Simulation summary

| formula | space group | case | method | remark | result | lab value |
|---|---|---|---|---|---|---|
| Y2Zr2PbSb | Imma | - | HSE12s | doubtful | energy of mixing ΔE_mix (reference states: YZrPb and YZrSb, both in space group P4/nmm) -4.591 meV/atom | - |
| ordered Sc0.5Al0.5N | Cm | in the GaAlN2 lattice | HLE17 | - | calculated lowest direct bandgap 3.921 eV | - |
| La3N2S | P-3m1 | - | r2SCAN | - | E_form -1.86 eV atom⁻¹ | - |
| W3Rh5 | Amm2 | - | LDA | doubtful: it includes the strain energy of another functional's geometry | E_form -0.22 eV atom⁻¹ | - |
| Li2Ag2TiS4 | C222 | - | PBEsol+DMFT | - | largest local d moment surviving at long times in the paramagnet 0.000 μB; largest equal-time local magnetic moment of any d shell 1.503 μB | - |
| AgGaGeSe4 | I-4 | in the AgGaSiSe4 lattice | WC | - | calculated energy band gap 0.95 eV | unstrained AgGaGeSe4 (tetragonal): band gap = 2.27 eV |
| scheelite-type zirconium germanate | - | - | PBEsol | - | E_form -2.65 eV atom⁻¹ | - |
| Cd3Zn3S2Te4 | Cm | +1% (001) biaxial strain | HSE06 | - | lattice parameter along the a axis 22.79 Å; unit cell dimension b 4.357 Å; c lattice constant 7.042 Å; density ρ 5.263 g/cm³; mean nearest-neighbour (NN) spacing 2.560 Å; minimum first-shell coordination distance d_min of S 2.380 Å | - |
| PdAu2InSb | P3m1 | - | MACE-MPA-0 (machine-learned potential) | doubtful: it relaxed to a cell whose proportions differ from the given one's by over 8%; without LO-TO splitting | highest Γ-point phonon frequency 119 cm⁻¹ | - |
| TiSn2Se6 | C2/m | -3% (001) biaxial strain | optB88-vdW | - | calculated energy band gap 0.00 eV | - |
| Ca2ZnSSe2 | Cmc21 | - | r2SCAN | - | cell volume per atom 27.6 Å³/atom | - |
| Ta2WV2C5 | P3m1 | - | PET-OMat-S (machine-learned potential) | - | GH 152.1 GPa; E_Hill 391.3 GPa; elastic constant C11 520.5 GPa; elastic constant C12 173.9 GPa; elastic constant C13 168.3 GPa; elastic constant C33 702.9 GPa | - |
| wulfenite (lead molybdate) | - | at 3 GPa | B3LYP | - | calculated lowest direct bandgap 4.359 eV | - |
| CsLiSnCl6 | P312 | - | r²SCAN+D3(BJ) | - | calculated energy band gap 3.62 eV | - |
| AuCuCoSn | P3m1 | - | PBEsol | - | cell volume per atom 16.6 Å³/atom | - |
| stannite Cu2CdSnTe4 | - | - | LDA | - | cell volume per atom 28.3 Å³/atom | - |
| ZrSn2Te6 | C2/m | - | LDA | - | density of states N(E) averaged over approximately EF ± 0.2 eV 0.598 states/eV per atom | - |
| RbAsCl3F | P1 | -4.5% (001) biaxial strain | PBEsol | - | static dielectric constant κ 8.3 | - |
| ε-Fe2N-type ditungsten carbide | - | - | r2SCAN | - | ab-plane electron-phonon resistivity at 300 K 47.73 μΩ·cm; c-axis resistivity due to electron-phonon scattering at 300 K 45.35 μΩ·cm; EPC constant λ 1.137; 300 K electron mean free path 2.266 nm | W2C (Fe2N type, P63/mmc): resistivity = 81 μΩ cm; W2C (phase not stated): resistivity = 76 μΩ cm |
| K5NaO2Po | P4/mmm | - | optB88-vdW | doubtful | directional harmonic mean hole mass ⟨1/mh*⟩⁻¹ 2.436 m_e | - |
| InTaO4 | Cmmm | +3% biaxial strain in the (001) plane | DD-RSH-CAM | - | calculated energy band gap 4.86 eV | - |
| HfZnBi | I4/mmm | - | HSE06 | - | E_form -0.21 eV atom⁻¹ | - |
| NaGaSi | P6_3/mmc | - | HSE06 | - | lattice parameter along the a axis 4.111 Å; c lattice constant 9.404 Å; density ρ 2.914 g/cm³; mean nearest-neighbour (NN) spacing 2.696 Å | - |
| CrTiCoSi | F-43m | - | PBEsol+DMFT | - | largest local d moment surviving at long times in the paramagnet 0.908 μB; largest equal-time local magnetic moment of any d shell 1.993 μB; mass enhancement factor 1.579 | - |